First-principles data

## AuP (Imma, orthorhombic), 197Au Mössbauer resonance
r2SCAN results
electric quadrupole splitting at the gold nucleus: -6.33 mm/s
EFG tensor eigenvalue V_zz for Au: -59.6 ×10²¹ V/m²
gold electric field gradient (EFG) asymmetry parameter: 0.09

## SrNiIrSi2 (I-4m2, tetragonal)
r2SCAN results
EFG tensor eigenvalue V_zz for Ir: -8.65 ×10²¹ V/m²
iridium electric field gradient (EFG) asymmetry parameter: 0.00
Ir quadrupolar coupling constant C_Q (absolute value): 171 MHz
max. NQR freq. (Ir): 85.4 MHz

## RuSi (100)/Ga3PO7 (11-20) interface
r2SCAN+rVV10 results
work of separation (WoS): 1.91 J m⁻²
interface dipole: -0.54 eV

## CuNiAuO4 (Imma, orthorhombic)
r2SCAN+U results
copper electric field gradient (EFG) asymmetry parameter: 0.00

## Ta5Co8 (R-3m, rhombohedral)
r2SCAN + spin-orbit coupling results
MCA constant: 0.61 MJ/m³
magnetocrystalline energy: 0.33 meV per magnetic atom

## PtTe2 monolayer/Al (110)
r2SCAN+rVV10 results
vacuum level with the sheet relative to that without it: 0.565 eV

## Ag2RhV2Se6 (P-1, triclinic)
r2SCAN results
calculated bandgap energy: 0.38 eV

## I-42d CuAlSe2(101) on I-42d ZnGeP2(101), fit 2
r2SCAN+rVV10 results
interface dipole: 0.05 eV

## ThOs2Si2 (I4/mmm), 189Os Mössbauer spectrum
r2SCAN results
Os isomer shift relative to a ¹⁸⁹Ir source: 0.08 mm/s
Os quadrupole interaction eQV_zz: 7.29 mm/s
EFG tensor eigenvalue V_zz for Os: 10.2 ×10²¹ V/m²
osmium electric field gradient (EFG) asymmetry parameter: 0.00

## Ge(TeO3)2 (P21/c, monoclinic), substitutional antimony on the germanium site, in the growth environment that most promotes this defect
r2SCAN with HSE06 band edges results
defect formation energy E^f for a mid-gap Fermi level: 0.11 eV

## Rb2Cr2NpS6 (C2/m, monoclinic)
r2SCAN shifted to the HSE06 gap results
RI (long-wavelength limit): 2.31
optical permittivity ε_opt: 5.36
refractive index at a wavelength of 589 nm: 2.46
static electronic birefringence: 0.266
birefringence at a wavelength of 589 nm: 0.357
absorption threshold for vertical transitions at α = 1 μm⁻¹: 3.00 eV

## Be5Te3Se2 (I-4m2, tetragonal)
r2SCAN + spin-orbit coupling results
Seebeck coefficient along a at zero doping and T = 900 K: -277 uV/K
intrinsic S_cc(900 K): -289 uV/K